Computed values

Ni in Fm-3m, interstitial B, ferromagnetic, most stable site, B next to 6 Ni by RPBE -> shortest B-Ni interatomic distance 1.91 Å, distance between the B atom and the closest Ni site of the perfect lattice 1.78 Å